With r2SCAN, we obtain for KIO2F2 (Pca21) a mean electron effective mass of 1.50 electron masses.
Calculations on SmRu4Sn6 (I-42m) with r2SCAN yield a wavelength (dip in reflectance) of 610 nm and a reflectance (dip in reflectance) of 43 %.